First-principles data

MACE-MPA-0 (machine-learned potential) run on hexagonal Cu2In3Mg3Rh (10-10) [P-62m, no. 189], 6.6 Å thick layer finished: specific surface energy = 0.72 J m⁻²
HISS run on tetragonal Ru2Si2Zr (100) [I4/mmm, no. 139], 8.1 Å thick layer (remark: doubtful: it includes the strain energy of another functional's geometry) finished: specific surface energy = 2.84 J m⁻²
HSE run on TlHClBr [Cm], (010) surface, 10.0 Å film (remark: doubtful: it includes the strain energy of another functional's geometry) finished: specific surface energy = 0.05 J m⁻²
GGA-PBEsol run on rhombohedral AsCaHZn (11-20) [R-3m, no. 166], 6.1 Å thick layer finished: specific surface energy = 0.76 J m⁻²
PBEsol+D3(BJ) run on orthorhombic Cu2GeSe3 (copper germanium selenide) [Cmc2_1, no. 36], (010) slab, 10.1 Å thick layer (remark: doubtful: it includes the strain energy of another functional's geometry) finished: specific surface energy = 0.62 J m⁻²
r²SCAN run on La5PAs4 [Immm], (100) surface, 8.6 Å film finished: specific surface energy = 1.17 J m⁻²
HSE run on monoclinic Se3YZr (010) [P2_1/m, no. 11], 5.7 Å thick layer (remark: doubtful: it includes the strain energy of another functional's geometry) finished: specific surface energy = 0.70 J m⁻²
r²SCAN run on tetragonal Co3Ga2V (110) [P4/mmm, no. 123], 3.8 Å thick layer (remark: doubtful) finished: specific surface energy = 1.71 J m⁻²
HSE run on rhombohedral CoCuS2 (11-20) [R-3m, no. 166], 11.6 Å thick layer (remark: doubtful: it includes the strain energy of another functional's geometry) finished: specific surface energy = 0.86 J m⁻²
DFT-LDA run on TiNb2Mo3 [Cmm2], (100) surface, 9.5 Å film (remark: doubtful: it includes the strain energy of another functional's geometry) finished: specific surface energy = 3.26 J m⁻²
DFT-LDA run on tetragonal AlPt5 (110) [P4/mmm, no. 123], 3.9 Å thick layer (remark: doubtful: it includes the strain energy of another functional's geometry) finished: specific surface energy = 2.26 J m⁻²
optB88-vdW run on orthorhombic B3TaTi (001) [Cmcm, no. 63], 10.7 Å thick layer (remark: doubtful: it includes the strain energy of another functional's geometry) finished: specific surface energy = 3.86 J m⁻²
HSE run on monoclinic Cu7Pt3 (010) [C2/m, no. 12], 5.6 Å thick layer (remark: doubtful: it includes the strain energy of another functional's geometry) finished: specific surface energy = 1.66 J m⁻²
DFT-LDA run on monoclinic Ag3Al (100) [C2/m, no. 12], 6.0 Å thick layer (remark: doubtful: it includes the strain energy of another functional's geometry) finished: specific surface energy = 1.35 J m⁻²
GGA-PBEsol run on monoclinic Hg5S3Se2 (100) [C2, no. 5], 4.7 Å thick layer finished: specific surface energy = 0.28 J m⁻²
r2SCAN+SOC run on full-Heusler GeRu2Ti (110), 4.3 Å thick layer finished: specific surface energy = 2.29 J m⁻²